According to GAM, trigonal SnNi₂S₃ in P3̄m1 (remark: doubtful: it relaxed to a cell whose proportions differ from the given one's by over 8%) has a formation energy of -0.06 eV/atom.
At the DFT-r2SCAN level, cubic AsSe in Fm3̄m shows a density of states within about 0.4 eV of the Fermi level of 0.539 states/eV per atom.
According to r²SCAN+rVV10, the (001) surface of VB3 in C2/m (5.5 Å film) has a work function of 4.47 eV.
At the HSE06+D3(BJ) level, triclinic SbSe₁₁Cl₆ in P1 (intermediate defect pair) (remark: doubtful: it includes the strain energy of another functional's geometry) shows an interaction energy of the pair (negative for attraction) of 0.004 eV.
According to DFT-PBEsol, an In-for-Cd substitution (next to 3 S and 1 Te) in trigonal Cd₂Zn₄S₃Te₃ in P3m1 (1 of 8 replaced) (remark: doubtful: the moment doesn't fit the electron count, so bands are partly filled on this k-mesh) has a net spin moment of the cell of 0.556 μB and a largest spin moment on one atom of 0.085 μB.
At the HISS+SOC level, the (100) surface of tetragonal Ba₂LaRh in P4/nmm (10.2 Å thin film) (remark: doubtful: it includes the strain energy of another functional's geometry) shows a surface energy of 0.56 J/m2.
At the r²SCAN+D3(BJ) level, a two-dimensional crystal of monoclinic ScBi₂SbTe₆ in Pm (2-layer) shows a hole mass (harmonic mean over directions) of 0.789 m_e.
At the DFT-HSE06 level, GdInO3 in Pnma shows a net magnetic moment of 1.40 μB/atom.